Task: estimate the r2SCAN+U result for Cs6Ni5F16 in Cmce, #64.
Answer: average Bader volume of Cs 33.9 Å³, average Bader volume of Ni 8.8 Å³ and average Bader volume of F 14.6 Å³

Q: What does r²SCAN give for CaZrTi2O7 in P-1, #2?
A: The electron effective mass at 8° from the normal to the bc plane is 4.7 m_e and the effective electron mass along a direction 6° from [010] is 6.5 m_e.

Task: estimate the r2SCAN+rVV10 result for C15H15NO in P21.
Answer: principal component of the electric field gradient at the oxygen site 16.2 ×10²¹ V/m², O quadrupolar asymmetry parameter ηQ 0.96, O quadrupolar coupling constant CQ (absolute value) 10.0 MHz, highest-frequency O NQR line 2.67 MHz, principal component of the electric field gradient at the nitrogen site -6.74 ×10²¹ V/m² and N quadrupolar asymmetry parameter ηQ 0.79

Q: What does HSE give for NiPa4O10 in P-1, #2?
A: The calculated direct gap Eg^dir is 0.43 eV.

Q: What does r2SCAN+rVV10 give for K2TlI3 in Immm?
A: The dNN(K–I) is 3.49 Å and the dNN(Tl–I) is 3.49 Å.

Task: estimate the r²SCAN result for Sc5Pd4Au in P4/mmm, #123.
Answer: E_form -0.90 eV atom⁻¹

Task: estimate the r²SCAN result for Sr2AgZn in P4/mmm, #123.
Answer: color coordinate L* 73, redness (a*) 11, b* coordinate in CIELAB colour space -2 and C*ab 11

Task: estimate the r2SCAN+rVV10 result for BaLaBi in I4/mmm.
Answer: inverse volume compressibility 32.2 GPa

Q: What does r²SCAN give for Sr5Cu4 in P63/mcm, #193?
A: The Sr 4d contribution to N(EF) in states per eV per Sr atom is 0.80 and the Cu 3d contribution to N(EF) in states per eV per Cu atom is 0.043.

Q: What does HSE give for Nb3Te2 in P21/m?
A: The calculated VBM–CBM gap is 0.00 eV.

Q: What does r²SCAN give for BaRhSn3 in I4mm, #107?
A: The average interband ε₂ between 800 and 2500 nm is 40.

Q: What does r²SCAN give for Sr3Zn4Ge4 in Immm, #71?
A: The average Bader charge of Sr is 1.33 e, the average Bader charge of Zn is 0.05 e and the average Bader charge of Ge is -1.04 e.

Task: estimate the r2SCAN+rVV10 result for C16H10Br2O3 in P-1, #2.
Answer: electron effective mass at 5° from [1−1−1] 2.4 m_e, electron effective mass at 21° from [11−1] 23 m_e and electron effective mass at 24° from [101] 42 m_e

Q: What does HSE give for PbBi4Te7 in P-3m1?
A: The calculated VBM–CBM gap is 0.87 eV.
In the lab, it shows a band gap of 0.2 eV.

Q: What does r²SCAN give for Zr2IrPt in Amm2, #38?
A: The E_form is -1.08 eV atom⁻¹.

Task: estimate the r²SCAN result for Y2Rh3Ga in R-3m, #166.
Answer: shear modulus G 51.9 GPa, Young's modulus 139 GPa, Poisson ratio 0.34, mass density 8.68 g/cm3, inverse volume compressibility 141 GPa and universal anisotropy 1.1